Computed values

| Crystal | Symmetry | Method | ΔEf [eV/atom] | measured |
|---|---|---|---|---|
| In6NiCo3 | Cm | r2SCAN meta-GGA | 0.01 | - |
| VCr2O5 | P-1 | r²SCAN+U | -2.38 | - |
| MgFeGa | Cmcm | r2SCAN meta-GGA | -0.12 | - |
| V2Hf6Ge | C2/m | r2SCAN meta-GGA | -0.17 | - |
| Bi2CdAu2Cs2 | C2/m | HSEsol | -0.30 | - |
| InZr2TiN5 | Cm | r2SCAN meta-GGA | -1.31 | - |
| CaZrO | P-3m1 | r2SCAN meta-GGA | -1.89 | - |
| FeYC2 | Amm2 | r2SCAN meta-GGA | -0.28 | - |
| α-GeTe | - | vdW-DF-cx | -0.10 | formation enthalpy -33.4 kJ/mol (298 K) |
| GaInSb4 | Pm | r²SCAN+rVV10 | -0.08 | - |
| Mn4Co3Ge | P-6m2 | r2SCAN meta-GGA | -0.01 | - |
| Bi2FeW | P3 | r²SCAN+rVV10 | 0.09 | - |
| Zn4As2Se | C2 | r²SCAN+rVV10 | -0.35 | - |
| Co3AsP | Fd-3m | r²SCAN+rVV10 | -0.15 | - |
| CdMn2UO6 | R3 | r²SCAN+U | -2.44 | - |
| ScGe3N5 | Pbca | r2SCAN meta-GGA | -0.57 | - |